Computed values

With PBE0-D3(BJ)//ωB97X-D3(BJ), we obtain for the gas-phase dissociative ionization e⁻ + Zr(OMe)4(NCMe) → Zr(OMe)4⁺ + MeCN + 2 e⁻ (NCMe: acetonitrile) (remark: not checked against measurements) a thermochemical threshold energy at 0 K of 9.09 eV.
With PBE0-D3(BJ)//ωB97X-D3(BJ), we obtain for dissociative ionization of gaseous Mn(SiH3)(CO)4 to Mn(SiH3)(CO)3⁺ + CO + 2e⁻ by electron impact (remark: not checked against measurements; a ground state's spin is unsure) a thermochemical threshold energy at 0 K of 8.95 eV.
Calculations on the gas-phase ion-pair formation e⁻ + Pt(CO)3(CNMe) → Pt(CO)3⁺ + CNMe⁻ (as loosely held pieces) + e⁻ (CNMe: methyl isocyanide) with ωB97M-V//ωB97X-D3(BJ) (remark: not checked against measurements; far from the other functionals) yield a thermochemical threshold energy at 0 K of 9.41 eV.
Calculations on the gas-phase dissociative ionization e⁻ + Co(acac)(C2H4) → Co(acac)⁺ + C2H4 + 2 e⁻ (acac: acetylacetonato) with r²SCAN-D4//ωB97X-D3(BJ) (remark: not checked against measurements) yield a thermochemical threshold energy at 0 K of 8.63 eV.
Calculations on the gas-phase dissociative ionization e⁻ + TeH(NEt2) → TeH⁺ + NEt2 + 2 e⁻ with PBE0-D3(BJ)//ωB97X-D3(BJ) (remark: not checked against measurements) yield a thermochemical threshold energy at 0 K of 10.62 eV.
With ωB97M-V//ωB97X-D3(BJ), we obtain for the gas-phase ion-pair formation e⁻ + PtMe3(NH2) → PtMe3⁺ + NH2⁻ + e⁻ (remark: not checked against measurements) a thermochemical threshold energy at 0 K of 8.45 eV.
With ωB97M-V//ωB97X-D3(BJ), we obtain for the gas-phase ion-pair formation e⁻ + Zr(SiMe3)(OMe)3 → Zr(OMe)3⁺ + SiMe3⁻ + e⁻ (remark: not checked against measurements) a thermochemical threshold energy at 0 K of 7.53 eV.
Calculations on the gas-phase dissociative ionization e⁻ + Sn(hmds)(OH) → Sn(OH) + hmds⁺ (rearranged) + 2 e⁻ (hmds: bis(trimethylsilyl)amido) with r²SCAN-D4//ωB97X-D3(BJ) (remark: not checked against measurements) yield a thermochemical threshold energy at 0 K of 9.11 eV.